Formula  Space group  Case  Method  Remark  Total energy minus that of the P-3m1 configuration in which 29% of pairs are unlike [meV per atom]
Pb2Bi2S5 (lead bismuth sulfide)  P-3m1  P-3m1-type order, 0% pairs of dissimilar atoms  DFT-LDA  doubtful: it includes the strain energy of another functional's geometry  114.6